Simulation summary

- TaWS3Te, 2D sheet: hybrid DFT (HSE06) (remark: doubtful) vacuum work function 5.84 eV
- MoIr2Al (space group P4/mmm), (110) surface, 6.0 Å film: DFT (r2SCAN) vacuum work function 4.86 eV
- NbMoS2Se2 (space group C2/m), 2D sheet, 1 monolayer: MS1 (remark: doubtful) vacuum work function 5.74 eV
- IrRhNi2Al4 (space group R-3m), (11-20)-oriented surface, film thickness 10.4 Å: DFT (r2SCAN) vacuum work function 4.94 eV